Compound & Case & Functional & Remark & Cu 2p3/2 core-level binding energy relative to E$_{F}$ (calibrated against one experimental peak) [eV] & ΔE$_{B}$(Cu 2p3/2) relative to the substrate line [eV] & Initial-state part of BE(Cu 2p3/2) − BE(substrate Cu 2p3/2) [eV] & Final-state (screening) contribution to the Cu 2p3/2 binding energy shift from the substrate line [eV] \\
\hline
adsorbate-free Cu(111) & surface Cu atom (bonded to 9 Cu, and to Cl of the adsorbate; 0.1 Å above the adsorbate-free surface's top heavy atom; one of 3 alike) beside the adsorbed product of the step AlCl3 → AlCl2* + Cl*, at a coverage of 1.14/nm² & r2SCAN ΔSCF on r2SCAN+rVV10 geometries & its lab check passed, but had no case like this; the product may have lower forms & 932.55 & -0.25 & -0.36 & 0.11 \\